Computed values

[revPBE] MgSiO3 (magnesium metasilicate) in C2/m, neutral O vacancy (next to 1 Mg and 2 Si), 30-atom cell, chemical potentials of the pure elements (remark: doubtful: it includes the strain energy of another functional's geometry): formation energy = 6.1 eV
[PET-OMat-S (machine-learned potential)] HgTi3 in Pm-3m, Cd substituting for Hg, 1 in 8: energy of substitution = 0.3 eV
[vdW-DF-C09] Ti2GeSi3 in C2 (remark: doubtful: it includes the strain energy of another functional's geometry): E_form = -0.6 eV per atom
[GFN1-xTB (tight binding)] NbW2MoS8 in Pmm2, neutral S vacancy (next to 1 Mo and 2 W), 24-atom cell: near-Fermi-level density of states (DOS, window half-width ≈ 0.4 eV) = 0.355 states/eV per atom